Calculated properties

DFT (r2SCAN) predicts that GdPtF7 (space group #14) has an average volume per atom of 14.4 Å^3/atom.
DFT (r2SCAN) gives CoPd5Cu6 (space group #71) a ρ × λ (worst axis) of 14.5 ×10⁻¹⁶ Ω m².
DFT (r2SCAN) gives La2Ni2Al (space group #71) a magnitude of the Ni quadrupole coupling constant of 23.1 MHz, a highest nuclear quadrupole resonance frequency of nickel of 11.6 MHz, an EFG Vzz (Al) of 1.37 ×10²¹ V/m², an asymmetry parameter η of the Al EFG tensor of 0.75, a magnitude of the Al quadrupole coupling constant of 4.85 MHz and a highest nuclear quadrupole resonance frequency of aluminum of 1.34 MHz.
DFT (r2SCAN) predicts that Y4Pd3Au (space group #25) has a formation energy per atom of -0.93 eV per atom.
DFT (r2SCAN) gives CaPt4Si2 (space group P42/mnm) a N(EF) including spin-orbit coupling of 0.43 per eV per atom and a SOC-corrected cohesive energy of 5.46 eV per atom.
DFT (r2SCAN) gives LaFeNiP2 (space group I-4m2) a nearest-neighbour bond length d(Fe–P) of 2.25 Å, a nearest-neighbour bond length d(Ni–P) of 2.25 Å and a nearest-neighbour bond length d(La–P) of 3.17 Å.
DFT (r2SCAN) predicts that AgNb2O6 (space group #14) has a distance to the convex hull of 53 meV atom⁻¹, an E_coh per atom of 5.88 eV per atom and a D_calc of 5.79 g/cm^3.
DFT (r2SCAN) gives KIrF5 (space group #15) a theoretical band gap of 0.90 eV.
DFT (r2SCAN) predicts that Fe6Ga (space group #166) has an electron occupation of the 3d subshell per iron atom of 6.8, a Fe 3d-band center vs. EF (occupied states) of -2.40 eV, an electron occupation of the 4s subshell per gallium atom of 1.3, a Ga 4s-band center vs. EF (occupied states) of -7.65 eV, an electron occupation of the 4p subshell per gallium atom of 2.9 and a Ga 4p-band center vs. EF (occupied states) of -3.82 eV.
DFT (r2SCAN) predicts that WCrP (space group #62) has a formation energy per atom of -0.24 eV per atom.
r2SCAN+U+rVV10 predicts that RbMoH2Cl8 (space group #2) has an average volume of rubidium atoms by Bader partitioning of 28.7 Å³, an average volume of molybdenum atoms by Bader partitioning of 11.2 Å³, an average volume of hydrogen atoms by Bader partitioning of 3.7 Å³ and an average volume of chlorine atoms by Bader partitioning of 30.6 Å³.
DFT (r2SCAN) predicts that Y2CoIrGa (space group #44) has an average partial charge on yttrium by Bader partitioning of 1.60 e, an average partial charge on cobalt by Bader partitioning of -0.81 e, an average partial charge on iridium by Bader partitioning of -1.95 e and an average partial charge on gallium by Bader partitioning of -0.45 e.